DFT results

Compound, Symmetry, Case, Theory, Remark, Result
vapor-phase ligand metathesis of SiH(CH₃)₃ with SiH₂Cl₂ giving SiCl(CH₃)₃ and SiH₃Cl, -, -, r2SCAN-D4//ωB97X-D3(BJ), not checked against measurements, enthalpy of reaction at 298 K -20.4 kJ mol⁻¹
β-silicon nitride, -, "Os-for-Si substitution, net spin 2 μB at charge -4 and 1 μB at charge -5, in a metastable form at charge -5", r²SCAN, one charge is never the lowest (negative U); the spin is unsure; an unsure charge correction, ΔQ in the one-dimensional configuration coordinate diagram (-4/-5) 3.50 amu^½ Å; maximum atomic displacement between charge states -4 and -5 0.46 Å
low-temperature LaIr₂Si₂, -, r2SCAN structure, PBEsol, -, ⟨vF⟩ 5.93 ×10⁵ m/s
Si₃N₄ on (001) silicon, -, Si atom (bonded to 4 Si at 2.32 to 2.37 Å; 3.2 Å from the defect's centre; 7.9 Å into the Si from the interface) at interstitial H (charge +1; 8.3 Å into the Si from the interface) in a stack, r2SCAN ΔSCF on HSE06 geometries, atoms' shifts narrowly missed their lab check; one small model of the interface; the frozen core made Si's shifts 12% too large in test molecules, Si 2p core-level binding-energy shift ΔEB from the average peak position inside the pristine silicon 0.39 eV
formation of Al* and Br* from AlBr* on an Al₃Ti(110) slab with Al termination, -, -, rev-vdW-DF2, this method missed its lab check, "forward barrier Ea,fwd, referenced to the adsorbed reactant 0.61 eV; transition-state level on the energy profile, with the gas-phase reactant as zero -1.50 eV"
the first transition state in the aqueous cleavage of the Si-O bond of Si(OSiH3)2(OH)-OSiH3 (a cluster model of SiO2) by water (helped by NH3), -, "3 further explicit waters, etchant at 1 mol/L, associative path; at this point: Si-O forms and H transfer", B3LYP-D4/C-PCM, -, r(Si–O_leaving) 1.665 Å; imaginary frequency magnitude 502 cm^-1; interatomic distance r(Si-O) for the developing bond 1.924 Å; bond angle between the attacking and departing groups 86 deg
MgO, Fm-3m, "P on O's site, charge -1, no free-carrier scattering, 1e20 defects/cm³", HSE06 (partly with r2SCAN force constants) + T-matrix and Boltzmann transport, the same calculation in r2SCAN missed its lab check on dopants that give free carriers; the defect's scattering is probably a little low, mean phonon-defect scattering rate τ⁻¹ at 2 THz from the force-constant perturbation VK alone 0.28 ns⁻¹; mean phonon-defect scattering rate τ⁻¹ at 3 THz from the force-constant perturbation VK alone 2.0 ns⁻¹; mean phonon-defect scattering rate τ⁻¹ at 4 THz from the force-constant perturbation VK alone 11 ns⁻¹; mean phonon-defect scattering rate τ⁻¹ at 6 THz from the force-constant perturbation VK alone 340 ns⁻¹; mean phonon-defect scattering rate τ⁻¹ at 8 THz from the force-constant perturbation VK alone 190 ns⁻¹; mean phonon-defect scattering rate τ⁻¹ at 12 THz from the force-constant perturbation VK alone 260 ns⁻¹
OH-terminated amorphous Ta₂O₅ (4.7 OH nm⁻²), -, "reaction O-H* + HfCl4 → O-HfCl3* + HCl at a full inhibitor layer of (dimethylamino)trimethylsilane (bound by SiMe3(NMe2) + H* → SiC3H9* + C2H7N; 3.9 per nm²), 1.27 nm² cell, gas at 10 Pa", transition-state theory on rev-vdW-DF2//r2SCAN+rVV10, not checked against measurements; a higher saddle may lie on the way; an unconfirmed saddle; one patch of a glass that a learned potential made; the slab has a lower form; with estimated vibrations, "log10(r_net / s⁻¹) per site at 150 °C, competing reactions neglected -32.6; log10(r_net / s⁻¹) per site at 250 °C, competing reactions neglected -26.5; log10(r_net / s⁻¹) per site at 350 °C, competing reactions neglected -22.3"
cleavage of the Ge–Sn bond by aqueous F⁻ in the GeH₂(OH)-SnH₃ cluster model of GeSn, -, "3 further explicit waters, etchant at 1 mol/L, direct path with no adduct", PBE0-D3(BJ)/SMD//B3LYP-D4, this method missed its lab check; the change with temperature is unreliable, log10(k_Eyring/s⁻¹) per bond at 80 °C with 1 mol/L etchant -8.0
aluminum (Al), Fm-3m, "P_Al at the (111) intrinsic stacking fault, relative to its site in the bulk", r2SCAN (VASP), not checked against measurements, E_site at d = 1.2 Å from the fault center (hexagonal layer) -0.106 eV; E_site at d = 3.5 Å from the fault center (cubic layer) -0.033 eV; E_site at d = 5.8 Å from the fault center (cubic layer) -0.028 eV; E_site at d = 10.4 Å from the fault center (cubic layer) 0.011 eV
unsupported 6-cation-layer ZrO₂ (-111) slab cleaved from the monoclinic P21/c phase, -, "bare, doped with 1 Ge for Zr per 44 Å² cell, dopants in the outermost cation layer", LDA on r2SCAN+rVV10 geometries, not checked against measurements, "solution energy (rutile GeO₂ consumed, monoclinic ZrO₂ formed) 0.573 eV per Ge; Δ(E_vac,near − E_vac,far) on doping (faces near to and far from the dopants) -0.11 eV"
pair of neutral C and Fe atoms in vacuum, -, "lowest electronic state found, the interaction energy over the bare nuclei's repulsion", scalar-relativistic r2SCAN, not checked against measurements, screening function at r = 0.35 Å 0.140; screening function at r = 0.4 Å 0.114; screening function at r = 0.45 Å 0.0937; screening function at r = 0.5 Å 0.0757; screening function at r = 0.6 Å 0.0479; screening function at r = 0.7 Å 0.0293
"Co–Co pair (neutral atoms, isolated)", -, "lowest electronic state found, head-on collision, by centre-of-mass energy", scalar-relativistic CCSD(T), not checked against measurements, distance of closest approach at 1000 eV 0.520 Å; distance of closest approach at 3000 eV 0.3695 Å
bare (110) face of tungsten, -, "bis(tert-butylimido)bis(dimethylamido)molybdenum adsorbed on a full inhibitor layer of butanethiol (bound by BuSH → C4H9* + S* + ½ H2; 2.7 per nm²), less one molecule per cell,, 1.48 nm² cell", transition-state theory on rev-vdW-DF2//r2SCAN+rVV10, not checked against measurements; with estimated vibrations, activation energy of non-dissociative desorption at 250 °C (Arrhenius) 0.79 eV; log10 k_des (k_des in s⁻¹) for desorption of the intact molecule at 150 °C 10.3; log10 k_des (k_des in s⁻¹) for desorption of the intact molecule at 250 °C 12.1
Si-terminated Mo₃Si(110) slab with adsorbed cyclo[CH(SiCl)CHCHCHCH], -, -, RPBE//rev-vdW-DF2, the same calculation in rev-vdW-DF2 missed its lab check, "E_f (vs. HCl(g), SiH₄(g), CH₄(g), H₂(g)) 5.75 eV"
substitutional Ge on the Al site at the 180° domain wall lying in the (10-10) plane of wurtzite AlN, -, "the zigzag inversion boundary IDB*, charge +1, one defect per 185 Å² of wall, wall moving held flat", r2SCAN on r2SCAN+rVV10 geometries, not checked against measurements, "DW migration barrier, defect-free, same wall area 6.017 eV"